First-principles data

TcV (#221), (211) surface / PBE / workfunction: 4.0 eV
InYF6 (#174), start: r²SCAN / G0W0 from r2SCAN / lowest direct r2SCAN+G0W0 bandgap: 9.10 eV / Eg,dir − Eg (G0W0 on r2SCAN): 0.14 eV
Ga4NiSc (#63) / r2SCAN / magnetic moment per atom: 0.0 μB/atom
CaKP (#129) / r2SCAN+rVV10 / magnetic moment per atom: 0.0 μB/atom
Sc2CuKTe4 (#10) / r2SCAN+rVV10 / enthalpy of formation: -1.2 eV atom⁻¹
TlPd3Ba2 (#166) / r2SCAN / density ρ: 9.24 g/cc / E_hull (compound itself excluded from the hull): 108 meV/atom / atomization energy per atom: 3.59 eV atom⁻¹ / DOS at the Fermi level: 0.60 per eV per atom
BiIrWO6 (Pna21), Nb on W's site / r2SCAN / room-temperature linewidth of the acceptor emission band: 0.35 eV / defect Huang-Rhys factor S: 3.8
Al2Ba (#74) / PBE / magnetic moment per atom: 0.0 μB/atom